DFT results

r²SCAN run on YZnSb (space group No. 194) finished: energy of formation = -0.7 eV/atom
r²SCAN run on CoNi3Si8 (space group Cmmm), +1.5% biaxial strain in the (010) plane finished: density of states within about 0.4 eV of the Fermi level = 0.172 states/eV per atom, energy relative to the unstrained cell = 3.721 meV/atom, mean in-plane stress, positive in tension = 3.046 GPa
rigid-ion Morse (force field) run on Li2Si3O7 (space group No. 57), +0.8% strain applied along the [100] axis finished: energy relative to the unstrained cell = 0.183 meV/atom, uniaxial stress, positive in tension = 0.600 GPa
HISS run on CH4N2Se (space group No. 26) finished: mean electron mass = 1.60 m_e
rigid-ion Morse (force field) run on BaSr2O3 (space group No. 15) finished: volume = 18 Å³/atom
HISS run on YSO (space group P1), Cm order with 64% unlike pairs finished: calculated band gap = 4.1 eV
HSE06 run on ordered Cs0.5Na0.5Br (space group No. 129), biaxial ε∥ = +1.5%, (001) plane finished: volume = 40 Å³/atom
r²SCAN run on MgIr2Al2 (space group No. 59) finished: density = 9.588 g/cm³, mean distance to the nearest neighbour = 2.527 Å, lattice constant a = 4.158 Å, lattice constant b = 4.261 Å, lattice constant c = 9.046 Å, mean distance from the Al site to its first shell of neighbours = 2.734 Å
MN15-L run on Sr2Zn4Ga3Sn (space group No. 115), under an applied pressure of 6 GPa finished: density of states within about 0.2 eV of the Fermi level = 0.317 states/eV per atom
MACE-MPA-0 (machine-learned potential) run on CoReAs2 (space group No. 194) finished: volume = 15 Å³/atom
HSE06 run on Nb3Rh (space group No. 63) finished: energy of formation = -0.3 eV/atom
PBEsol run on MnGe2SeTe2 (space group I4/mmm) (remark: not the ground state) finished: lowest optical phonon at the zone centre (negative if imaginary) = -59.09 cm⁻¹